We ran DFT-r2SCAN on the (20-21) surface of YTaN2 (P63/mmc) and found that its surface energy σ is 2.19 J m-2.

When the (010) face of Sn3AlPt3CuTe4 (P1) (slab: large) is calculated with RPBE, the RPBE adsorption energy of O is -0.18 eV, the ΔE_CO* (RPBE) is -0.67 eV and the O adsorption energy minus CO adsorption energy (RPBE) is 0.49 eV.

When L12 TiAl3 (Pm-3m) is calculated with DFT-r2SCAN, the V/N is 15.5 Å³ per atom.

We ran DFT-r2SCAN on KBaScMoO6 (P4/nmm) and found that its V/N is 13.3 Å³ per atom.

We ran derived from HSE06, and from the study of self-trapping (r²SCAN, with the carrier's self-interaction removed), with any spin-orbit correction on ZnNa2SiO4 (Pc) and found that its theoretical conduction band minimum relative to the small hole polaron level, with any spin-orbit correction to Eg is 3.43 eV.

When La6NiCu2Ge3 (P21/m) is calculated with DFT-r2SCAN, the shear elastic modulus is 22 GPa and the E is 58 GPa.

When the (21-30) face of Nb3TaN4 (P-6m2) is calculated with DFT-r2SCAN, the surface energy σ is 3.10 J m-2.

When the (110) surface of InN (F-43m) is calculated with r²SCAN+rVV10, the surface energy σ is 1.73 J m-2.